{"formula": "tetragonal spinel ZnV2O4", "case": "Mo_V center, substitution level 1/8", "xc": "GGA-PBEsol", "lattice constant a [Å]": 5.861, "lattice constant c [Å]": 8.356, "mean distance from the doped site to its 6 nearest neighbours [Å]": 2.079, "change in volume per atom [%]": 0.371}
{"formula": "RbCdBiBr5Cl", "sg": "P1, #1", "xc": "r²SCAN", "energy of formation [eV per atom]": -1.34}
{"formula": "Fe5Al3B2", "sg": "P4/mbm, #127", "case": "neutral V_Al center (15-fold site), 40-atom supercell, elemental reference states", "xc": "MS-PBEl", "remark": "doubtful: it includes the strain energy of another functional's geometry", "defect formation energy [eV]": 2.71}
{"formula": "Pt2PdSi4", "sg": "R-3m, #166", "case": "Ag_Pt center, substitution level 1/8", "xc": "HSE12s", "density of states within about 0.4 eV of the Fermi level [states/eV per atom]": 0.259}
{"formula": "AuInSn", "sg": "F-43m", "xc": "SCAN+rVV10", "density of states within about 0.2 eV of the Fermi level [states/eV per atom]": 0.291, "mean Fermi velocity [10⁵ m/s]": 11.36}
{"formula": "CoNi3Cu2Al6", "sg": "Amm2, #38", "case": "neutral Cu_Ni center (site 1 of 3), 24-atom supercell", "xc": "TM", "remark": "doubtful", "net spin moment of the cell [μB]": 1.006, "largest spin moment on one atom [μB]": 0.548}
{"formula": "ordered Ga0.6Al0.4P0.8Sb0.2", "sg": "Imm2, #44", "case": "(0 1 0) slab, t_film = 4.0 Å", "xc": "r²SCAN", "calculated band gap [eV]": 1.24}
{"formula": "strontium orthostannate", "sg": "Cmce, #64", "case": "Cd_Sn center, substitution level 1/4", "xc": "MS1", "net spin moment of the cell [μB]": 2, "largest spin moment on one atom [μB]": 0.272}
{"formula": "Y3Pd2", "sg": "P4/mbm", "case": "(100) surface, 15.4 Å film", "xc": "optB88-vdW", "calculated band gap [eV]": 0.00}
{"formula": "Rb2OsF6", "sg": "Fm-3m, #225", "xc": "OFR2", "density of states within about 0.4 eV of the Fermi level [states/eV per atom]": 0.464, "spin polarisation near the Fermi level [%]": -99.90, "largest spin moment on one atom [μB]": 1.540}
{"formula": "CaMg2S3", "sg": "Immm, #71", "case": "(0 1 0) slab, t_film = 13.5 Å", "xc": "HSE", "mean distance to the nearest neighbour [Å]": 2.612, "distance between the film's outermost nuclei [Å]": 11.00, "shortest distance between two atoms [Å]": 2.550}
{"formula": "rubidium calcium chloride", "sg": "P4/mbm, #127", "case": "(1 0 0) slab, t_film = 11.0 Å", "xc": "GGA-PBEsol", "surface energy [J/m²]": 0.26}